amorphous gallium zinc oxide with an atomic Ga:Zn ratio of 2:1, O atom (neighbours Ga at 1.92 Å (which has 4 O), Zn at 1.94 Å (4 O), Zn at 2.00 Å (4 O), Zn at 2.16 Å (4 O)), quenched structure 4, no defects, broadening of 1 eV, energy axis shifted so the ZnO peak matches experiment by LAK with a full core hole on r²SCAN geometries (remark: such values missed their lab check; a learned potential made the glass) => E_onset (O K-edge, σ = 0.25 Mb) 532.28 eV, O K-edge absorption centroid position in the 528–548 eV window 538.73 eV, O K-edge XANES peak energy (peak 1 of 4) 534.8 eV, energy of the 2nd of 4 peaks in the O K-edge XANES 537.7 eV, hν at O K-edge XAS peak 3 of 4 541.7 eV, O K-edge XANES peak energy (peak 4 of 4) 544.8 eV
amorphous In-Zn oxide (In:Zn = 5:1), O atom (neighbours Zn at 1.95 Å (which has 4 O), In at 2.14 Å (6 O), In at 2.15 Å (5 O), In at 2.47 Å (6 O)), defect-free, quenched sample 1, 1 eV broadening, energy scale calibrated to ZnO's measured peak by LAK with a full core hole on r²SCAN geometries (remark: such values missed their lab check; a learned potential made the glass) => E_onset (O K-edge, σ = 0.25 Mb) 531.37 eV, O K-edge absorption centroid position in the 528–548 eV window 538.47 eV, O K-edge XANES peak energy (peak 1 of 3) 533.4 eV, energy of the 2nd of 3 peaks in the O K-edge XANES 540.4 eV, hν at O K-edge XAS peak 3 of 3 546.6 eV
a-InGaZnO4 obtained at a quenching rate of 270 K ps⁻¹, O atom (neighbours Ga at 1.83 Å (which has 4 O), Zn at 1.98 Å (4 O), In at 2.08 Å (5 O)), defect-free cell from quench 8, reconstructed into a lower-energy geometry, 1 eV spectral smearing, energy scale anchored to the experimental peak of ZnO by LAK with a full core hole on r²SCAN geometries (remark: such values missed their lab check; a learned potential made the glass) => E_onset (O K-edge, σ = 0.25 Mb) 531.70 eV, O K-edge absorption centroid position in the 528–548 eV window 538.67 eV, O K-edge XANES peak energy (peak 1 of 3) 534.1 eV, energy of the 2nd of 3 peaks in the O K-edge XANES 539.0 eV, hν at O K-edge XAS peak 3 of 3 543.9 eV
amorphous In-Zn oxide (In:Zn = 1:5), O atom (neighbours Zn at 1.95 Å (which has 4 O), Zn at 2.03 Å (4 O), Zn at 2.16 Å (4 O), In at 2.25 Å (6 O)), defect-free, quenched sample 3, 1 eV broadening, energy scale calibrated to ZnO's measured peak by r²SCAN with half a core hole (remark: such values missed their lab check; a learned potential made the glass) => E_onset (O K-edge, σ = 0.25 Mb) 531.53 eV, O K-edge absorption centroid position in the 528–548 eV window 538.13 eV, O K-edge XANES peak energy (peak 1 of 3) 533.8 eV, energy of the 2nd of 3 peaks in the O K-edge XANES 536.5 eV, hν at O K-edge XAS peak 3 of 3 542.6 eV
amorphous InGaZnO_x (In/Ga/Zn molar ratio 5/1/6), O atom (neighbours In at 2.06 Å (which has 5 O), In at 2.07 Å (6 O), In at 2.11 Å (6 O)), quenched structure 6, no defects, broadening of 1 eV, energy axis shifted so the ZnO peak matches experiment by r²SCAN with half a core hole (remark: such values missed their lab check; a learned potential made the glass) => E_onset (O K-edge, σ = 0.25 Mb) 531.23 eV, O K-edge absorption centroid position in the 528–548 eV window 538.63 eV, O K-edge XANES peak energy (peak 1 of 3) 533.6 eV, energy of the 2nd of 3 peaks in the O K-edge XANES 538.9 eV, hν at O K-edge XAS peak 3 of 3 545.2 eV
amorphous indium zinc oxide with an atomic In:Zn ratio of 1:2, O atom (neighbours Zn at 1.97 Å (which has 4 O), In at 2.10 Å (6 O), In at 2.14 Å (5 O), In at 2.40 Å (6 O)), quenched structure 1, no defects, broadening of 1 eV, energy axis shifted so the ZnO peak matches experiment by LAK with a full core hole on r²SCAN geometries (remark: such values missed their lab check; a learned potential made the glass) => E_onset (O K-edge, σ = 0.25 Mb) 531.73 eV, O K-edge absorption centroid position in the 528–548 eV window 538.45 eV, O K-edge XANES peak energy (peak 1 of 3) 533.4 eV, energy of the 2nd of 3 peaks in the O K-edge XANES 537.2 eV, hν at O K-edge XAS peak 3 of 3 544.0 eV
amorphous indium gallium oxide with an atomic In:Ga ratio of 1:5, O atom (neighbours Ga at 1.86 Å (which has 4 O), Ga at 1.87 Å (5 O), In at 2.05 Å (5 O); 3.35 Å from the defect) at an O vacancy (charge 0; the missing O was bonded to 1 In and 2 Ga; nearest metals Ga at 1.3 Å, Ga at 1.4 Å, In at 2.6 Å, Ga at 3.3 Å and In at 3.7 Å), 1 eV broadening applied, energy calibrant: measured ZnO peak by LAK with a full core hole on r²SCAN geometries (remark: such values missed their lab check; a learned potential made the glass) => E_onset (O K-edge, σ = 0.25 Mb) 532.44 eV, O K-edge absorption centroid position in the 528–548 eV window 538.81 eV, O K-edge XANES peak energy (peak 1 of 3) 534.3 eV, energy of the 2nd of 3 peaks in the O K-edge XANES 537.8 eV, hν at O K-edge XAS peak 3 of 3 539.6 eV
amorphous gallium zinc oxide with an atomic Ga:Zn ratio of 1:5, O atom (neighbours Ga at 1.88 Å (which has 4 O), Zn at 1.94 Å (4 O), Zn at 2.05 Å (4 O), Zn at 2.27 Å (4 O); 2.79 Å from the defect) at an O vacancy (charge +2; the missing O was bonded to 4 Zn; nearest metals Zn at 2.1 Å, Zn at 2.6 Å, Zn at 2.7 Å, Zn at 2.8 Å and Zn at 3.4 Å), 1 eV broadening applied, energy calibrant: measured ZnO peak by LAK with a full core hole on r²SCAN geometries (remark: such values missed their lab check; a learned potential made the glass) => E_onset (O K-edge, σ = 0.25 Mb) 531.65 eV, O K-edge absorption centroid position in the 528–548 eV window 538.65 eV, O K-edge XANES peak energy (peak 1 of 5) 534.7 eV, energy of the 2nd of 5 peaks in the O K-edge XANES 536.5 eV, hν at O K-edge XAS peak 3 of 5 538.1 eV, O K-edge XANES peak energy (peak 4 of 5) 541.5 eV
amorphous indium gallium oxide with an atomic In:Ga ratio of 1:2, O atom (neighbours Ga at 1.98 Å (which has 6 O), In at 2.12 Å (5 O), In at 2.12 Å (5 O), Ga at 2.34 Å (5 O)), quenched structure 2, no defects, broadening of 1 eV, energy axis shifted so the ZnO peak matches experiment by r²SCAN with half a core hole (remark: such values missed their lab check; a learned potential made the glass) => E_onset (O K-edge, σ = 0.25 Mb) 531.31 eV, O K-edge absorption centroid position in the 528–548 eV window 538.98 eV, O K-edge XANES peak energy (peak 1 of 4) 532.6 eV, energy of the 2nd of 4 peaks in the O K-edge XANES 534.9 eV, hν at O K-edge XAS peak 3 of 4 537.1 eV, O K-edge XANES peak energy (peak 4 of 4) 539.9 eV
amorphous Ga2O3, O atom (neighbours Ga at 1.86 Å (which has 4 O), Ga at 1.92 Å (5 O), Ga at 1.98 Å (6 O)), defect-free, quenched sample 8, 1 eV broadening, energy scale calibrated to ZnO's measured peak by r²SCAN with half a core hole (remark: such values missed their lab check; a learned potential made the glass) => E_onset (O K-edge, σ = 0.25 Mb) 532.45 eV, O K-edge absorption centroid position in the 528–548 eV window 539.51 eV, O K-edge XANES peak energy (peak 1 of 2) 534.5 eV, energy of the 2nd of 2 peaks in the O K-edge XANES 541.1 eV
amorphous In-Ga-Zn oxide (In:Ga:Zn = 1:4:1), O atom (of a hydroxyl; neighbours Ga at 1.85 Å (which has 4 O), In at 2.22 Å (6 O); H at 0.969 Å; 0.97 Å from the defect) at interstitial H (charge +1; as a hydroxyl; nearest metals Ga at 2.5 Å, In at 2.7 Å, Ga at 2.8 Å, In at 3.1 Å and Ga at 3.2 Å), 1 eV broadening, energy scale calibrated to ZnO's measured peak by r²SCAN with a full core hole (remark: such values missed their lab check; a learned potential made the glass) => E_onset (O K-edge, σ = 0.25 Mb) 533.96 eV, O K-edge absorption centroid position in the 528–548 eV window 539.44 eV, O K-edge XANES peak energy (peak 1 of 2) 536.2 eV, energy of the 2nd of 2 peaks in the O K-edge XANES 538.1 eV
amorphous In-Ga-Zn oxide (In:Ga:Zn = 4:1:1), O atom (neighbours Zn at 1.97 Å (which has 4 O), In at 2.10 Å (6 O), In at 2.11 Å (6 O), In at 2.39 Å (6 O)), defect-free, quenched sample 7, rearranged to a lower form, 1 eV broadening, energy scale calibrated to ZnO's measured peak by LAK with a full core hole on r²SCAN geometries (remark: such values missed their lab check; a learned potential made the glass) => E_onset (O K-edge, σ = 0.25 Mb) 531.38 eV, O K-edge absorption centroid position in the 528–548 eV window 538.61 eV, O K-edge XANES peak energy (peak 1 of 2) 532.5 eV, energy of the 2nd of 2 peaks in the O K-edge XANES 540.0 eV
amorphous InGaZnO_x (In/Ga/Zn molar ratio 3/1/1), O atom (neighbours Zn at 2.02 Å (which has 5 O), In at 2.18 Å (6 O), In at 2.25 Å (6 O), In at 2.25 Å (6 O)), quenched structure 7, no defects, broadening of 1 eV, energy axis shifted so the ZnO peak matches experiment by r²SCAN with a full core hole (remark: such values missed their lab check; a learned potential made the glass) => E_onset (O K-edge, σ = 0.25 Mb) 531.86 eV, O K-edge absorption centroid position in the 528–548 eV window 537.96 eV, O K-edge XANES peak energy (peak 1 of 2) 533.5 eV, energy of the 2nd of 2 peaks in the O K-edge XANES 539.0 eV
amorphous InGaZnO_x (In/Ga/Zn molar ratio 3/2/1), O atom (neighbours Ga at 1.90 Å (which has 4 O), In at 2.28 Å (5 O), In at 2.34 Å (6 O), In at 2.35 Å (5 O); 2.48 Å from the defect) at an O vacancy (charge 0; the missing O was bonded to 4 In; nearest metals In at 1.7 Å, In at 2.1 Å, In at 2.1 Å, In at 2.3 Å and Ga at 3.3 Å), 1 eV broadening applied, energy calibrant: measured ZnO peak by r²SCAN with a full core hole (remark: such values missed their lab check; a learned potential made the glass) => E_onset (O K-edge, σ = 0.25 Mb) 531.28 eV, O K-edge absorption centroid position in the 528–548 eV window 538.03 eV, O K-edge XANES peak energy (peak 1 of 3) 534.1 eV, energy of the 2nd of 3 peaks in the O K-edge XANES 537.0 eV, hν at O K-edge XAS peak 3 of 3 545.0 eV
amorphous indium zinc oxide with an atomic In:Zn ratio of 1:1, O atom (neighbours Zn at 1.93 Å (which has 4 O), Zn at 1.95 Å (4 O), Zn at 2.17 Å (4 O), In at 2.20 Å (5 O); 2.61 Å from the defect) at an O vacancy (charge +2; the missing O was bonded to 1 In and 3 Zn; nearest metals In at 1.9 Å, Zn at 2.2 Å, Zn at 2.6 Å, Zn at 3.0 Å and Zn at 3.3 Å), 1 eV broadening applied, energy calibrant: measured ZnO peak by LAK with a full core hole on r²SCAN geometries (remark: such values missed their lab check; a learned potential made the glass; includes a lasting rearrangement of the glass) => E_onset (O K-edge, σ = 0.25 Mb) 531.53 eV, O K-edge absorption centroid position in the 528–548 eV window 538.44 eV, O K-edge XANES peak energy (peak 1 of 4) 534.8 eV, energy of the 2nd of 4 peaks in the O K-edge XANES 537.2 eV, hν at O K-edge XAS peak 3 of 4 543.3 eV, O K-edge XANES peak energy (peak 4 of 4) 546.4 eV
amorphous InGaZnO_x (In/Ga/Zn molar ratio 10/1/1), O atom (neighbours In at 2.07 Å (which has 6 O), In at 2.08 Å (6 O), In at 2.09 Å (6 O)), quenched structure 6, no defects, broadening of 1 eV, energy axis shifted so the ZnO peak matches experiment by r²SCAN with half a core hole (remark: such values missed their lab check; a learned potential made the glass) => E_onset (O K-edge, σ = 0.25 Mb) 531.58 eV, O K-edge absorption centroid position in the 528–548 eV window 538.32 eV, O K-edge XANES peak energy (peak 1 of 3) 533.9 eV, energy of the 2nd of 3 peaks in the O K-edge XANES 538.0 eV, hν at O K-edge XAS peak 3 of 3 546.2 eV